{"formula": "NiCu3", "sg": "#221", "case": "(111) facet", "xc": "RPA, on RPBE's structures", "adsorption energy of CO in the RPA [eV]": -1.43}
{"formula": "Ir2Pt", "sg": "#164", "case": "(0001) facet, sites: 2", "xc": "RPA, on RPBE's structures", "adsorption energy of CO in the RPA [eV]": -1.12}
{"formula": "delta-MoN", "sg": "P63mc", "case": "(10-10) surface, sites: 2", "xc": "RPA, on RPBE's structures", "adsorption energy of CO in the RPA [eV]": -0.95}
{"formula": "Ag2Au7Al3O6", "sg": "#12", "case": "(001) facet, sites: 2", "xc": "RPA, on RPBE's structures", "adsorption energy of CO in the RPA [eV]": -2.76}
{"formula": "PaPd6Bi", "sg": "#123", "case": "(001) facet, sites: 2", "xc": "RPA, on RPBE's structures", "adsorption energy of CO in the RPA [eV]": -0.64}
{"formula": "ZrTa2C2", "sg": "R-3m", "case": "(0001) surface, sites: 2", "xc": "RPA, on RPBE's structures", "adsorption energy of CO in the RPA [eV]": -2.17}
{"formula": "ZrIrPt2", "sg": "P4/mmm", "case": "(111) surface, sites: 2", "xc": "RPA, on RPBE's structures", "adsorption energy of CO in the RPA [eV]": -1.95}
{"formula": "Rh2TiIn", "sg": "#12", "case": "(001) facet, sites: 2", "xc": "RPA, on RPBE's structures", "adsorption energy of CO in the RPA [eV]": -1.06}
{"formula": "Ruddlesden–Popper Ba3Sn2O7", "case": "(001) facet, sites: 1", "xc": "the study of adsorption in the RPA (on RPBE's orbitals and r2SCAN+rVV10's structures)", "adsorption energy of CO in the RPA [eV]": -0.08}
{"formula": "orthorhombic CZSiS", "case": "(010) facet, sites: 1", "xc": "RPA, on RPBE's structures", "adsorption energy of CO in the RPA [eV]": -0.50}
{"formula": "Ta2Au2C", "sg": "P-3m1", "case": "(0001) surface, sites: 2", "xc": "RPA, on RPBE's structures", "adsorption energy of CO in the RPA [eV]": -0.51}
{"formula": "ScPt5Ga2", "sg": "P4/mmm", "case": "(001) surface", "xc": "RPA, on RPBE's structures", "adsorption energy of CO in the RPA [eV]": -0.03}
{"formula": "Ru2TiAl", "sg": "#123", "case": "(100) facet, sites: 2", "xc": "RPA, on RPBE's structures", "adsorption energy of CO in the RPA [eV]": -1.89}
{"formula": "nickel trialuminide (NiAl3)", "sg": "#63", "case": "(130) facet, sites: 2", "xc": "RPA, on RPBE's structures", "adsorption energy of CO in the RPA [eV]": -1.06}
{"formula": "NiGaGe", "sg": "#216", "case": "(111) facet, sites: 2", "xc": "RPA, on RPBE's structures", "adsorption energy of CO in the RPA [eV]": -0.94}
{"formula": "Cu2AuBe2", "sg": "#139", "case": "(001) facet, sites: 2", "xc": "RPA, on RPBE's structures", "adsorption energy of CO in the RPA [eV]": -0.61}
{"formula": "Ni2ZnSn2", "sg": "#164", "case": "(11-20) facet, sites: 2", "xc": "RPA, on RPBE's structures", "adsorption energy of CO in the RPA [eV]": -0.75}
{"formula": "Sc3Zr7Mo2N12", "sg": "#12", "case": "(001) facet, sites: 2", "xc": "RPA, on RPBE's structures", "adsorption energy of CO in the RPA [eV]": -1.07}
{"formula": "IrGaGe", "sg": "#216", "case": "(111) facet, sites: 2", "xc": "RPA, on RPBE's structures", "adsorption energy of CO in the RPA [eV]": -0.95}
{"formula": "HfTiRu2", "sg": "#123", "case": "(111) facet, sites: 2", "xc": "RPA, on RPBE's structures", "adsorption energy of CO in the RPA [eV]": -1.88}
{"formula": "Ga2Ti4N3", "sg": "#166", "case": "(0001) facet, sites: 2", "xc": "RPA, on RPBE's structures", "adsorption energy of CO in the RPA [eV]": 0.00}
{"formula": "TiW2Au", "sg": "#129", "case": "(001) facet, sites: 2", "xc": "RPA, on RPBE's structures", "adsorption energy of CO in the RPA [eV]": -0.29}
{"formula": "TiCuAl2", "sg": "P4/mmm", "case": "(111) surface, sites: 2", "xc": "RPA, on RPBE's structures", "adsorption energy of CO in the RPA [eV]": -1.19}
{"formula": "Li2CuAlP2", "sg": "#115", "case": "(112) facet, sites: 1", "xc": "RPA, on RPBE's structures", "adsorption energy of CO in the RPA [eV]": -0.33}